According to MACE-MPA-0 (machine-learned potential), gold replacing titanium in Cr3Si-type Ti3Pt (1 in 24) has an energy of substitution of 0.27 eV.
At the HSE06 level, Ag substituting for Au in YAuSi [P31m] (1 in 9) shows an energy of substitution of 0.57 eV.
At the r2SCAN+rVV10+SOC level, Ge substituting for Se (site 2 of 2) in NbSe2 [P63/mmc] (1 in 32) (remark: doubtful) shows an energy of substitution of 2.80 eV.
According to WC, beryllium replacing aluminum in RuAl2 [I4/mmm] (1 in 18) (remark: doubtful: it includes the strain energy of another functional's geometry) has an energy of substitution of 0.79 eV.
At the r2SCAN+D3(BJ)-ATM level, I substituting for Te (site 5 of 6) in Cd3Zn5Te8 [Pmm2] (1 in 16) (remark: doubtful) shows an energy of substitution of 0.95 eV.
According to mBEEF, indium replacing silicon in TiPdSi [Pnma] (1 in 8) (remark: doubtful: it includes the strain energy of another functional's geometry) has an energy of substitution of 2.05 eV.
According to r2SCAN, indium replacing tin (site 2 of 3) in La2Pd3TiSn4 [C222] (1 in 12) has an energy of substitution of 0.02 eV.
At the PBEsol level, lead replacing antimony in Cu5Sb [C2/m] (1 in 6) shows an energy of substitution of 0.71 eV.
According to MACE-MPA-0 (machine-learned potential), germanium replacing gallium (site 1 of 3) in Ca2Pt3InGa4 [C222] (1 in 12) has an energy of substitution of 0.25 eV.
According to LDA, mercury replacing bismuth (site 2 of 2) in CaBi2HfO6 [R3] (1 in 6) (remark: doubtful: it includes the strain energy of another functional's geometry) has an energy of substitution of 3.10 eV.
At the r2SCAN+rVV10 level, Os substituting for Fe (10-fold site) in Fe6B2Si [Immm] (1 in 24) shows an energy of substitution of 0.56 eV.
According to LDA, tantalum replacing hafnium in CsRbAg2HfSe4 [P2] (1 in 4) (remark: doubtful: it includes the strain energy of another functional's geometry) has an energy of substitution of 2.86 eV.
According to r2SCAN, Co substituting for Fe in MnFe2Ga3 [Cmmm] (1 in 12) has an energy of substitution of 0.06 eV.
At the PBEsol level, nickel replacing manganese in MnB [I4_1/amd] (1 in 16) shows an energy of substitution of 0.66 eV.
At the r2SCAN+SOC level, tin replacing gold in TiAu4 [C2/m] (1 in 24) (remark: doubtful: it includes the strain energy of another functional's geometry) shows an energy of substitution of 1.37 eV.
At the optB88-vdW level, nickel replacing copper in LaCuZnGa2 [I-4m2] (1 in 5) (remark: doubtful: it includes the strain energy of another functional's geometry) shows an energy of substitution of -0.12 eV.